orthorhombic La2O3 [Pbcn] | HSE06@PBE | calculated lowest direct bandgap: 5.764 eV; vs lab value: La2O3 (C-form, Ia-3): optical gap 5.6 eV (film, onset of strong absorption, UV absorption edge)